orthorhombic Au3Al [Immm, #71] by r2SCAN → DOS within ~0.2 eV of EF 0.230 states/eV per atom, Fermi velocity averaged over the Fermi surface 9.715 10⁵ m/s
monoclinic CoMn2Ni6 [C2/m, #12] by PBEsol → DOS within ~0.2 eV of EF 1.400 states/eV per atom, spin polarization P close to the Fermi level 0.51 %, largest on-site spin moment 2.770 Bohr magnetons